Relaxed structures from a DFT study of a Ge dangling bond (backed by two Si and one Ge) near the interface of SiO2 on relaxed Si0.25Ge0.75(001)

They can include metastable forms and reference structures, such as a clean host or a free molecule. Learned potentials proposed many of the starting structures, and made any amorphous part.

A reaction's end (ClGe70H4O72Si66, net moment 1 μB), relaxed in HSE06:
213
Lattice="11.2212 0 0 0 11.2212 0 0.0683 0.5976 30.4881" pbc="T T T"
O 10.55 5.602 0.119
O 11.141 0.326 0.367
Ge 6.678 1.181 0.494
Ge 1.668 7.431 0.483
O 5.382 9.302 0.458
O 3.588 11.122 0.451
Si 4.8 4.833 0.725
Si 6.687 6.386 0.737
Si 0.979 1.492 0.809
Si 10.09 10.38 0.828
Si 9.635 4.512 0.901
Si 5.886 8.378 1.714
Si 2.768 0.382 1.816
Ge 5.674 2.941 1.925
Ge 2.906 5.827 1.87
Ge 8.344 0.197 2.024
Ge 0.104 8.652 1.963
Ge 11.062 3.05 2.102
Ge 8.311 5.759 2.339
Ge 4.174 1.615 3.326
Ge 1.462 4.418 3.33
Ge 4.298 7.277 3.276
Ge 7.051 9.828 3.317
Ge 1.586 10.037 3.312
Ge 9.864 7.286 3.423
Ge 9.711 1.609 3.505
Ge 7.009 4.194 3.589
Ge 0.036 0.148 4.731
Ge 5.587 0.091 4.679
Si 2.918 8.633 4.738
Si 2.829 3.017 4.75
Ge 0.031 5.793 4.771
Ge 5.565 5.756 4.777
Si 8.477 8.624 4.822
Si 8.44 2.946 4.984
Ge 1.433 1.606 6.119
Ge 1.474 7.234 6.112
Ge 7.058 7.176 6.13
Si 4.23 9.981 6.148
Ge 6.995 1.493 6.18
Si 4.173 4.376 6.161
Si 9.86 4.389 6.194
Si 9.857 9.995 6.157
Ge 2.838 0.165 7.526
Ge 5.586 2.972 7.535
Ge 0.026 8.607 7.542
Ge 5.632 8.6 7.531
Ge 0.027 2.991 7.56
Ge 2.817 5.782 7.551
Ge 8.454 5.772 7.561
Ge 8.464 11.352 7.57
Ge 4.195 1.587 8.984
Ge 9.838 1.584 8.985
Ge 7.045 4.342 8.969
Ge 1.435 4.369 8.993
Ge 4.216 7.205 8.965
Ge 9.825 7.209 8.98
Ge 1.445 9.987 8.985
Ge 7.055 9.959 8.987
Si 2.839 2.994 10.379
Si 8.462 2.979 10.366
Ge 5.602 5.758 10.362
Ge 11.202 5.753 10.376
Si 2.849 8.603 10.372
Si 8.438 8.592 10.381
Ge 5.631 11.392 10.371
Ge 11.236 11.378 10.411
Si 4.209 4.355 11.743
Ge 1.436 7.173 11.722
Ge 7.025 7.19 11.747
Si 4.238 9.979 11.725
Si 9.8 9.965 11.743
Ge 1.452 1.617 11.787
Ge 7.069 1.605 11.762
Si 9.807 4.346 11.751
Ge 2.808 5.718 13.136
Ge 8.404 5.727 13.123
Ge 11.18 8.535 13.096
Ge 2.93 11.401 13.138
Ge 11.22 3.023 13.187
Ge 5.662 3.059 13.15
Ge 5.585 8.596 13.153
Ge 8.442 11.36 13.165
Ge 1.383 10.006 14.392
Ge 9.791 7.1 14.543
Ge 4.132 7.186 14.536
Ge 4.35 1.616 14.586
Ge 9.788 1.618 14.577
Ge 7.044 9.934 14.6
Ge 1.422 4.387 14.669
Ge 6.985 4.476 14.68
Si 8.483 8.546 15.94
Ge 0.044 11.389 15.877
Si 2.882 2.951 15.963
Si 8.406 3.02 15.96
Ge 11.201 5.821 16.094
Ge 5.547 5.958 16.112
Ge 5.744 11.38 16.076
Si 2.895 8.284 16.286
Ge 3.574 10.471 16.922
Si 1.922 1.049 17.046
Si 10.317 9.552 17.052
Si 0.764 7.822 17.244
Si 7.224 1.59 17.379
Ge 9.9 4.193 17.439
Si 4.247 4.328 17.361
H 3.682 7.563 17.358
Si 7.043 7.411 17.459
H 10.923 3.15 17.913
O 8.426 0.962 18.333
O 7.733 6.25 18.354
Si 5.484 2.657 18.532
O 3.259 5.076 18.47
O 6.531 8.551 18.539
O 9.972 10.031 18.584
O 1.709 1.135 18.682
O 4.282 1.572 18.829
O 0.839 7.637 18.884
Cl 3.113 9.785 18.989
Si 8.836 5.423 19.192
Si 9.089 11.128 19.372
Si 2.899 1.62 19.68
O 0.877 5.166 19.674
Si 2.407 4.678 19.788
O 9.873 6.475 19.86
O 2.463 3.116 20.039
O 6.016 3.091 19.998
Si 0.252 6.629 19.993
Si 6.766 9.172 20.025
O 7.852 10.354 20.051
O 8.077 4.654 20.397
O 10.053 0.642 20.463
O 5.416 9.805 20.656
Si 6.644 4.19 20.98
O 5.595 5.412 21.044
O 3.165 0.935 21.1
O 2.973 5.348 21.125
O 7.241 8.005 21.06
O 4.15 7.598 21.319
O 0.623 7.144 21.472
Si 4.279 6.047 21.714
Si 4.569 9.068 21.827
Si 10.609 11.477 21.946
O 10.044 9.986 22.176
O 0.99 11.402 22.201
O 3.256 9.863 22.298
O 6.851 3.479 22.398
Si 2.602 11.348 22.363
Si 7.019 7.978 22.666
O 9.985 1.278 23.023
O 5.661 8.812 23.023
Si 0.538 6.931 23.066
O 6.927 6.455 23.182
O 4.26 5.824 23.316
O 11.021 5.541 23.413
O 8.255 8.595 23.445
Si 9.733 9.17 23.519
O 10.878 8.084 23.746
O 3.11 0.732 23.776
O 1.982 6.986 23.762
Si 6.61 3.04 23.923
O 5.238 2.225 24.095
O 7.771 2 24.334
Si 9.382 1.979 24.343
O 9.878 3.49 24.348
Si 3.241 6.299 24.48
Si 10.155 5.022 24.668
Si 7.198 5.914 24.686
O 6.618 4.403 24.816
O 9.699 10.125 24.782
Si 4.097 1.397 24.871
O 8.794 5.858 24.888
O 2.818 5.012 25.341
O 3.947 7.382 25.444
O 9.864 1.262 25.714
O 3.217 2.448 25.709
O 6.533 6.975 25.726
O 4.745 11.568 25.938
O 10.995 5.147 26.033
Si 10.257 10.948 26.008
O 0.645 10.795 26.128
Si 3.232 3.887 26.41
Si 5.2 7.594 26.442
O 5.234 9.16 26.867
O 4.663 4.208 27.081
Si 4.519 10.581 27.214
O 9.601 10.338 27.357
O 2.917 10.423 27.398
Si 1.445 11.034 27.517
O 2.193 3.859 27.621
Si 10.741 5.077 27.614
O 1.36 1.386 27.825
O 5.013 6.726 27.797
O 9.238 5.58 27.965
O 10.957 3.556 28.168
Si 5.243 5.179 28.224
O 6.803 4.771 28.35
O 0.583 6.094 28.302
Si 1.196 2.875 28.395
O 5.053 11.171 28.648
Si 10.309 9.772 28.693
O 0.647 10.244 28.684
O 10.35 8.173 28.85
Si 8.075 5.44 29.074
Si 0.169 7.098 29.505
H 7.433 2.332 29.738
O 4.524 4.986 29.658
O 7.539 6.838 29.746
O 9.503 10.395 29.938
O 1.58 2.847 29.955
O 8.669 4.487 30.262
Si 5.106 11.342 30.283
H 2.743 9.047 30.439

A reaction's end (ClGe70H3O72Si66), relaxed in HSE06:
212
Lattice="11.2212 0 0 0 11.2212 0 0.0683 0.5976 30.4881" pbc="T T T"
O 10.541 5.604 0.122
O 11.134 0.322 0.366
O 3.583 11.116 0.45
Ge 6.672 1.177 0.497
Ge 1.663 7.427 0.487
O 5.376 9.296 0.462
Si 4.796 4.827 0.725
Si 6.683 6.379 0.736
Si 0.973 1.487 0.808
Si 10.083 10.374 0.825
Si 9.632 4.508 0.904
Si 5.881 8.37 1.717
Si 2.761 0.376 1.815
Ge 5.666 2.936 1.927
Ge 2.901 5.82 1.871
Ge 8.338 0.191 2.024
Ge 0.095 8.647 1.963
Ge 11.057 3.045 2.104
Ge 8.304 5.752 2.341
Ge 4.164 1.61 3.326
Ge 1.456 4.413 3.332
Ge 4.291 7.271 3.279
Ge 7.043 9.823 3.319
Ge 1.575 10.033 3.311
Ge 9.854 7.282 3.424
Ge 9.703 1.605 3.506
Ge 6.999 4.189 3.591
Ge 0.026 0.143 4.735
Si 2.906 8.629 4.736
Ge 5.577 11.308 4.679
Si 2.82 3.012 4.754
Ge 0.021 5.789 4.772
Ge 5.556 5.75 4.783
Si 8.467 8.619 4.825
Si 8.429 2.941 4.984
Ge 1.421 1.602 6.123
Ge 1.462 7.231 6.114
Ge 7.047 7.173 6.135
Si 4.214 9.978 6.146
Ge 6.983 1.49 6.18
Si 4.162 4.37 6.167
Si 9.847 4.386 6.193
Si 9.845 9.99 6.161
Ge 2.828 0.162 7.531
Ge 5.574 2.966 7.54
Ge 5.612 8.596 7.527
Ge 11.235 8.602 7.547
Ge 11.234 2.988 7.559
Ge 2.804 5.778 7.553
Ge 8.443 5.768 7.565
Ge 8.448 11.349 7.571
Ge 4.183 1.584 8.994
Ge 9.821 1.584 8.983
Ge 7.033 4.339 8.973
Ge 1.418 4.367 8.992
Ge 4.202 7.201 8.969
Ge 9.812 7.205 8.988
Ge 1.434 9.982 8.988
Ge 7.027 9.958 8.98
Si 2.822 2.999 10.381
Si 8.448 2.977 10.371
Ge 11.192 5.748 10.386
Ge 5.588 5.753 10.366
Si 2.836 8.596 10.378
Si 8.402 8.588 10.368
Ge 5.615 11.385 10.385
Ge 11.22 11.379 10.403
Ge 1.424 7.17 11.736
Si 4.221 9.969 11.74
Si 9.759 9.967 11.708
Ge 1.44 1.619 11.78
Ge 7.054 1.607 11.773
Si 9.794 4.341 11.761
Si 4.19 4.361 11.752
Ge 7.003 7.187 11.755
Ge 11.119 8.543 13.046
Ge 8.387 5.726 13.13
Ge 2.889 11.394 13.128
Ge 11.213 3.017 13.191
Ge 5.634 3.055 13.159
Ge 2.808 5.727 13.168
Ge 5.567 8.583 13.178
Ge 8.439 11.363 13.163
Ge 1.332 9.972 14.345
Ge 9.784 7.105 14.538
Ge 4.32 1.598 14.586
Ge 9.794 1.609 14.59
Ge 4.123 7.188 14.611
Ge 7.052 9.926 14.592
Ge 1.421 4.37 14.679
Ge 6.963 4.477 14.686
Si 2.579 8.575 15.817
Si 8.485 8.545 15.947
Ge 0.05 11.371 15.884
Si 2.871 2.929 15.991
Si 8.401 3.019 15.961
Ge 11.204 5.823 16.081
Ge 5.748 11.371 16.052
Ge 5.547 5.955 16.162
Ge 3.611 10.42 16.888
Si 1.955 0.99 17.064
Si 10.323 9.535 17.068
Si 0.793 7.816 17.223
Si 7.231 1.572 17.375
Ge 9.905 4.193 17.433
Si 4.254 4.304 17.376
Si 7.059 7.414 17.482
H 10.934 3.149 17.894
O 8.439 0.941 18.32
O 7.752 6.251 18.369
Si 5.507 2.64 18.541
O 3.28 5.08 18.482
O 6.551 8.552 18.564
O 9.975 10.008 18.604
O 1.762 1.022 18.709
O 4.324 1.542 18.859
O 0.924 7.608 18.857
Cl 3.285 9.576 18.89
Si 8.866 5.429 19.197
Si 9.099 11.12 19.376
Si 2.93 1.584 19.687
O 0.9 5.15 19.686
Si 2.428 4.653 19.792
O 9.917 6.493 19.827
O 2.467 3.083 19.999
O 6.07 3.095 19.989
Si 0.297 6.628 19.974
Si 6.782 9.174 20.05
O 7.857 10.366 20.07
O 8.118 4.673 20.42
O 10.07 0.643 20.458
O 5.435 9.797 20.697
Si 6.681 4.192 20.985
O 5.621 5.405 21.047
O 3.187 0.902 21.107
O 3.005 5.297 21.137
O 7.266 8.005 21.078
O 4.16 7.577 21.332
O 0.655 7.144 21.457
Si 4.3 6.024 21.722
Si 4.582 9.043 21.852
Si 10.621 11.474 21.942
O 10.035 9.991 22.17
O 1.002 11.38 22.201
O 3.264 9.836 22.315
O 6.871 3.472 22.4
Si 2.614 11.324 22.372
Si 7.039 7.962 22.683
O 10.01 1.283 23.018
O 5.674 8.781 23.048
Si 0.558 6.934 23.053
O 6.948 6.436 23.187
O 4.281 5.805 23.324
O 11.025 5.555 23.408
O 8.277 8.575 23.463
Si 9.748 9.17 23.516
O 10.912 8.1 23.728
O 3.122 0.718 23.779
O 2.002 6.973 23.75
Si 6.628 3.027 23.924
O 5.258 2.207 24.094
O 7.795 1.994 24.332
Si 9.405 1.98 24.339
O 9.9 3.492 24.344
Si 3.254 6.286 24.48
Si 10.17 5.025 24.667
Si 7.21 5.899 24.695
O 6.632 4.387 24.822
O 9.716 10.128 24.776
Si 4.112 1.385 24.872
O 8.805 5.85 24.899
O 2.821 5.002 25.341
O 3.954 7.371 25.445
O 9.89 1.264 25.71
O 3.231 2.441 25.704
O 6.539 6.961 25.729
O 4.754 11.558 25.942
O 11.009 5.151 26.032
Si 10.273 10.947 26.006
O 0.659 10.785 26.129
Si 3.239 3.879 26.409
Si 5.207 7.584 26.444
O 5.242 9.15 26.868
O 4.669 4.203 27.08
Si 4.527 10.571 27.218
O 9.611 10.338 27.352
O 2.926 10.41 27.403
Si 1.455 11.025 27.521
O 2.2 3.848 27.62
Si 10.746 5.071 27.613
O 1.372 1.377 27.826
O 5.018 6.719 27.8
O 9.242 5.571 27.964
O 10.961 3.546 28.157
Si 5.247 5.172 28.226
O 0.586 6.083 28.311
Si 1.2 2.867 28.392
O 6.807 4.763 28.351
Si 10.314 9.768 28.689
O 0.652 10.238 28.686
O 5.058 11.162 28.651
O 10.353 8.168 28.842
Si 8.079 5.433 29.074
Si 0.167 7.093 29.508
H 7.425 2.328 29.74
O 4.524 4.977 29.658
O 7.54 6.83 29.747
O 9.502 10.389 29.933
O 1.574 2.843 29.955
O 8.672 4.48 30.262
Si 5.103 11.335 30.287
H 2.739 9.042 30.444
